Computed values

clean (110) surface of molybdenum, surface Mo atom (bonded to 10 Mo, and to O of the adsorbate; 0.1 Å above the adsorbate-free surface's top heavy atom; one of 2 alike) beside intact adsorbed tricarbonyl(1,3-cyclohexadiene)ruthenium, θ = 0.89 nm⁻² by r2SCAN+rVV10 → shortest bond length Mo-Mo 2.65 Å, longest bond length Mo-Mo 3.24 Å, bond length Mo-O (to the adsorbate) 2.28 Å